We ran r2SCAN+rVV10 on the band of the symmetric C-H stretch of CH3 bonded to two Zn (one mode per cell) at the reacting site after the step AlMe2* → AlMe* + Me* (earlier: AlMe3 monomer dissociates at its bond to Me) on bare amorphous-InGaZnO₄ surface (cell area 1.2 nm²) (remark: such values missed their lab check in r2SCAN+rVV10; one small patch, and a learned potential made the glass; the product may have lower forms) and found that its ω_harm is 2981 cm-1, its anharmonic frequency (Morse estimate) is 2854 cm-1 and its harmonic vibrational frequency upon H-to-D isotopic substitution is 2144 cm-1.